PBEsol+D3(BJ) run on ordered Ge1.5Si1.5N4 (space group R3) (remark: doubtful: it includes the strain energy of another functional's geometry) finished: ΔEf = -0.67 eV per atom
MACE-MPA-0 (machine-learned potential) run on Cu2PbTiO4 (space group I-4m2) finished: ΔEf = -1.38 eV per atom
LAK run on WCrCN (space group I-4m2) (remark: doubtful: it includes the strain energy of another functional's geometry) finished: ΔEf = -0.02 eV per atom
PET-MAD-S 1.6 (machine-learned potential) run on Ga8P3As2Sb3 (space group P3m1) finished: ΔEf = -0.32 eV per atom